Formula; Space group; Case; Method; Remark; Result
InAl3As4; No. 215; silicon substitutional on aluminum (Si_Al), ordered alloy; HSE06; -; "d_min(Si–As), q = +1 2.40 Å; off-center displacement of Si (charge state +1) 0.01 Å; d_min(Si–As), q = -1 2.40 Å; off-center displacement of Si (charge state -1) 1.41 Å"
Ga7AlAs8; F-43m; interstitial Si, an ordered alloy; r2SCAN; the guest may have taken a host atom's site; d_min(Si–As), q = +4 2.37 Å